Calculated properties

Crystal & Symmetry & Theory & Energy of mixing from Hf8C4N and Zr8C4N in the R-3m structure [meV/atom] \\
\hline
Hf6Zr2C4N & C2/m & DFT (PBEsol) & -0.804 \\